Calculated properties

Formula  Case  Method  Remark  Q − Q_self for the vacancy hop, with Pd as the self-diffusing atom (barrier difference less binding) [eV]
Au at an Pd site in a-Pd78Cu6Si16  sample mean, one value per site  RPBE on r2SCAN geometries  the same calculation in r2SCAN missed its lab check; a learned potential made the glass; some hops end in hardly any well; sites were chosen for an easy hop of the host's atom  -0.16
Mo at an Pd site in a-Pd80Si20  sample mean, one value per site  RPBE on r2SCAN geometries  the same calculation in r2SCAN missed its lab check; a learned potential made the glass; only 1 site gave a value; sites were chosen for an easy hop of the host's atom  0.13